DFT results

Q: What does ωB97M-V//r2SCAN+rVV10 give for the reaction O-Ge(OMe)3* + Sb(SiMe3)3 → O-Ge(OMe)2(Sb(SiMe3)2)* + SiMe3(OMe) (ligand swap with a co-reactant; following O-H* + Ge(OMe)4 → O-Ge(OMe)3* + MeOH; the grafted Ge is bonded to one O of the surface) on α-cristobalite SiO2(101) with 4.9 single silanols per nm² (1.63 nm² cell) (remark: not checked against measurements)?
A: The activation barrier (from the adsorbed state) is 0.86 eV, the transition-state energy (relative to the separated reactants) is 0.03 eV, the reverse barrier (from the adsorbed products) is 1.90 eV and the overall barrier (largest rise from any state to a later one, desorption included) is 0.86 eV.